{"compound": "reactant complex for gas-phase oxidative addition of HI to Mo(CO)5 to give MoHI(CO)5", "system": "singlet state", "method": "ωB97X-D3(BJ)", "I-H distance (bond that the reaction breaks) [Å]": 1.61, "I-H Mayer bond order (bond that the reaction breaks)": 0.95, "Mo-I distance (bond that the reaction forms) [Å]": 2.80, "Mo-I Mayer bond order (bond that the reaction forms)": 0.52, "Mo-H distance (bond that the reaction forms) [Å]": 3.54, "Mo-H Mayer bond order (bond that the reaction forms)": 0.00}
{"compound": "the reactant complex of the gas-phase oxidative addition Ni(PF3)3 + HI → NiHI(PF3)3", "system": "singlet", "method": "ωB97X-V", "I-H distance (bond that the reaction breaks) [Å]": 1.61, "I-H Mayer bond order (bond that the reaction breaks)": 0.95, "Ni-I distance (bond that the reaction forms) [Å]": 2.61, "Ni-I Mayer bond order (bond that the reaction forms)": 0.47, "Ni-H distance (bond that the reaction forms) [Å]": 3.32, "Ni-H Mayer bond order (bond that the reaction forms)": 0.00}
{"compound": "the reactant complex of the gas-phase oxidative addition Ir(C2H4)Cp + HI → IrH(C2H4)CpI", "system": "singlet", "method": "ωB97X-D3(BJ)", "I-H distance (bond that the reaction breaks) [Å]": 1.63, "I-H Mayer bond order (bond that the reaction breaks)": 0.93, "Ir-I distance (bond that the reaction forms) [Å]": 2.56, "Ir-I Mayer bond order (bond that the reaction forms)": 0.64, "Ir-H distance (bond that the reaction forms) [Å]": 3.39, "Ir-H Mayer bond order (bond that the reaction forms)": 0.02}
{"compound": "intermediate complex in the gas-phase oxidative addition reaction of Ni(CO)3 with HI yielding NiHI(CO)3", "system": "in the singlet state, with the new bonds and those yet to be cleaved", "method": "ωB97X-D3(BJ)", "I-H distance (bond that the reaction breaks) [Å]": 1.76, "I-H Mayer bond order (bond that the reaction breaks)": 0.61, "Ni-I distance (bond that the reaction forms) [Å]": 2.65, "Ni-I Mayer bond order (bond that the reaction forms)": 0.52, "Ni-H distance (bond that the reaction forms) [Å]": 1.62, "Ni-H Mayer bond order (bond that the reaction forms)": 0.34}
{"compound": "the gas-phase oxidative addition W(CO)5 + HI → WHI(CO)5", "method": "ωB97X-D3(BJ)", "I-H distance (broken bond, in the product) [Å]": 4.28, "I-H Mayer bond order (broken bond, in the product)": 0.04, "W-I distance (new bond in the product) [Å]": 2.77, "W-I Mayer bond order (new bond in the product)": 0.83, "W-H distance (new bond in the product) [Å]": 1.72, "W-H Mayer bond order (new bond in the product)": 0.68}
{"compound": "the transition state of the gas-phase oxidative addition RhH(CO)3 + HI → RhH2I(CO)3", "system": "singlet path", "method": "ωB97X-D3(BJ)", "I-H distance (breaking bond) [Å]": 1.69, "I-H Mayer bond order (breaking bond)": 0.75, "Rh-I distance (forming bond) [Å]": 3.00, "Rh-I Mayer bond order (forming bond)": 0.36, "Rh-H distance (forming bond) [Å]": 1.86, "Rh-H Mayer bond order (forming bond)": 0.22}
{"compound": "the reactant complex of the gas-phase oxidative addition CuCl + HI → CuHClI", "system": "singlet", "method": "ωB97X-D3(BJ)", "I-H distance (bond that the reaction breaks) [Å]": 1.61, "I-H Mayer bond order (bond that the reaction breaks)": 0.96, "Cu-I distance (bond that the reaction forms) [Å]": 2.46, "Cu-I Mayer bond order (bond that the reaction forms)": 0.63, "Cu-H distance (bond that the reaction forms) [Å]": 3.09, "Cu-H Mayer bond order (bond that the reaction forms)": 0.00}
{"compound": "reactant complex of the gas-phase oxidative addition Ir(acac)(CO) + HI → IrH(acac)I(CO)", "system": "singlet; acac: acetylacetonate", "method": "ωB97X-D3(BJ)", "I-H distance (bond that the reaction breaks) [Å]": 1.62, "I-H Mayer bond order (bond that the reaction breaks)": 0.94, "Ir-I distance (bond that the reaction forms) [Å]": 2.55, "Ir-I Mayer bond order (bond that the reaction forms)": 0.74, "Ir-H distance (bond that the reaction forms) [Å]": 3.31, "Ir-H Mayer bond order (bond that the reaction forms)": 0.03}
{"compound": "intermediate complex in the gas-phase oxidative addition reaction of Mo(CO)5 with HI yielding MoHI(CO)5", "system": "in the singlet state, with the new bonds and those yet to be cleaved", "method": "ωB97X-D3(BJ)", "I-H distance (bond that the reaction breaks) [Å]": 1.82, "I-H Mayer bond order (bond that the reaction breaks)": 0.52, "Mo-I distance (bond that the reaction forms) [Å]": 2.88, "Mo-I Mayer bond order (bond that the reaction forms)": 0.60, "Mo-H distance (bond that the reaction forms) [Å]": 1.84, "Mo-H Mayer bond order (bond that the reaction forms)": 0.39}
{"compound": "gas-phase oxidative addition Ir(EtCp) + HI → IrH(EtCp)I", "method": "ωB97X-D3(BJ)", "I-H distance (broken bond, in the product) [Å]": 2.94, "I-H Mayer bond order (broken bond, in the product)": 0.00, "Ir-I distance (new bond in the product) [Å]": 2.55, "Ir-I Mayer bond order (new bond in the product)": 0.97, "Ir-H distance (new bond in the product) [Å]": 1.60, "Ir-H Mayer bond order (new bond in the product)": 0.93}
{"compound": "the reactant complex of the gas-phase oxidative addition Co(CO)2(NO) + HI → CoHI(CO)2(NO)", "system": "singlet", "method": "ωB97X-D3(BJ)", "remark": "spin-contaminated", "I-H distance (bond that the reaction breaks) [Å]": 1.61, "I-H Mayer bond order (bond that the reaction breaks)": 0.96, "Co-I distance (bond that the reaction forms) [Å]": 2.63, "Co-I Mayer bond order (bond that the reaction forms)": 0.47, "Co-H distance (bond that the reaction forms) [Å]": 3.36, "Co-H Mayer bond order (bond that the reaction forms)": 0.00}
{"compound": "gas-phase oxidative addition Ru(PhEt) + HI → RuH(PhEt)I", "system": "PhEt: ethylbenzene", "method": "ωB97X-D3(BJ)", "I-H distance (reacting bond in the second reactant) [Å]": 1.61, "I-H Mayer bond order (reacting bond in the second reactant)": 0.99, "Hirshfeld charge on the I in the second reactant [e]": -0.06}